We ran DFT (PBE) on the (11-20) surface of NiFe (R-3m) (7.5 Å film) and found that its mean distance to the nearest neighbour is 2.431 Å, its distance between the film's outermost nuclei is 6.236 Å and its shortest distance between two atoms is 2.412 Å.